First-principles data

G0W0@ωB97X-D3(BJ)//ωB97X-D3(BJ) run on gaseous Ge(hmds)(OH), name: (bis(trimethylsilyl)amido)(hydroxo)germanium finished: IE of occupied level 7, numbered from the top with degenerate levels merged = 11.8 eV, IE of occupied level 8, numbered from the top with degenerate levels merged = 12.5 eV, IE of occupied level 9, numbered from the top with degenerate levels merged = 13.2 eV, IE of occupied level 10, numbered from the top with degenerate levels merged = 13.6 eV, IE of occupied level 11, numbered from the top with degenerate levels merged = 13.6 eV, IE of occupied level 12, numbered from the top with degenerate levels merged = 13.7 eV